{"compound": "BaYNi2Si2", "space_group": "P4mm", "method": "PBEsol+DMFT", "computed bandgap [eV]": 0.0}
{"compound": "NaMgBO3", "space_group": "P-1", "method": "DFT (PBEsol)", "formation energy from the elements [eV/atom]": -2.4}
{"compound": "BaAg2Se2", "space_group": "I4/mmm", "method": "DFT (PBEsol)", "bulk modulus [GPa]": 57}
{"compound": "BeCdSeTe", "space_group": "Pmm2", "system": "+0.5% biaxial strain in the (100) plane", "method": "DFT (PBEsol)", "remark": "without LO-TO splitting", "highest phonon wavenumber at q = 0 (without LO–TO splitting) [cm-1]": 461}
{"compound": "CuIn2AsTe2", "space_group": "I-4m2", "method": "DFT (PBEsol)", "formation energy from the elements [eV/atom]": -0.2}
{"compound": "In2Al2NAs3", "space_group": "Amm2", "method": "EV93", "electronic DOS in a window of about ±0.2 eV centered on the Fermi energy [states/eV per atom]": 0.102}
{"compound": "In4BP5", "space_group": "R3m", "method": "PET-OMat-S (machine-learned potential)", "volume per atom [Å^3/atom]": 23}
{"compound": "In2GeTe", "space_group": "I-42d", "system": "+1.6% biaxial strain in the (001) plane", "method": "vdW-DF-cx", "volume per atom [Å^3/atom]": 34}
{"compound": "TaMoCSe2", "space_group": "P3m1", "method": "r2SCAN+rVV10", "computed bandgap [eV]": 0.0}
{"compound": "ordered Mg0.25Zn0.75SnAs2", "space_group": "P1", "method": "r2SCAN+rVV10", "volume per atom [Å^3/atom]": 26}
{"compound": "ZrScAg8", "space_group": "P4/m", "method": "r2SCAN meta-GGA", "lowest zone-center optical phonon frequency (negative if imaginary) [cm-1]": 80.98}
{"compound": "Pb3STeSe", "space_group": "C2/m", "method": "r2SCAN meta-GGA", "formation energy from the elements [eV/atom]": -0.6}
{"compound": "1T-HfSe2", "space_group": "P-3m1", "method": "rVV10", "volume per atom [Å^3/atom]": 26}
{"compound": "YCu2GeP", "space_group": "I4mm", "method": "r2SCAN meta-GGA", "theoretical density [g cm⁻³]": 6.661, "mean nearest-neighbor separation [Å]": 2.508, "unit cell dimension a [Å]": 3.979, "c-axis lattice parameter [Å]": 10.07, "Cu-site bond length averaged over the 4 nearest neighbours [Å]": 2.390}
{"compound": "ordered Mg0.25Cd0.75S0.25Se0.75", "space_group": "R3m", "system": "+2% biaxial strain in the (0001) plane", "method": "DFT (PBEsol)", "volume per atom [Å^3/atom]": 27}
{"compound": "V3W", "space_group": "Fm-3m", "method": "DFT (PBEsol)", "remark": "without LO-TO splitting", "highest phonon wavenumber at q = 0 (without LO–TO splitting) [cm-1]": 287}
{"compound": "TiNbC2", "space_group": "Pmm2", "method": "HSE06 hybrid DFT", "computed bandgap [eV]": 0.0}
{"compound": "SnCoGe", "space_group": "F-43m", "method": "SOGGA", "remark": "without LO-TO splitting", "highest phonon wavenumber at q = 0 (without LO–TO splitting) [cm-1]": 212}
{"compound": "CaMgC3", "space_group": "Pmn2_1", "method": "vdW-DF-cx", "computed bandgap [eV]": 1.2}
{"compound": "Te2O3F2", "space_group": "P-1", "system": "+2% biaxial strain in the (001) plane, other dimensions held", "method": "r2SCAN+D4", "strain energy [meV atom⁻¹]": 2.590, "average in-plane stress (tensile positive) [GPa]": 1.338}
{"compound": "Ti2MoSn", "space_group": "P4/mmm", "method": "HSE06 hybrid DFT", "electronic DOS in a window of about ±0.2 eV centered on the Fermi energy [states/eV per atom]": 0.439, "Fermi-surface average of vF [10⁵ m/s]": 3.564, "modulus of rigidity (Hill average) [GPa]": 67.95, "Young's modulus (Voigt–Reuss–Hill average) [GPa]": 178.0, "C11 [GPa]": 237.2, "C12 [GPa]": 124.5}
{"compound": "Cu3Zn", "space_group": "I4/mmm", "method": "DFT-LDA", "volume per atom [Å^3/atom]": 11}
{"compound": "MgZrNi2", "space_group": "Fm-3m", "system": "+2.25% shear strain between [001] and [110]", "method": "HSE06 hybrid DFT", "remark": "without LO-TO splitting", "highest phonon wavenumber at q = 0 (without LO–TO splitting) [cm-1]": 302}
{"compound": "Sr3Sc2Ag2O5Se2", "space_group": "I4/mmm", "method": "DFT (PBEsol)", "remark": "doubtful", "one-third of the trace of the high-frequency dielectric tensor": 6.059, "isotropically averaged refractive index n(λ → ∞)": 2.462}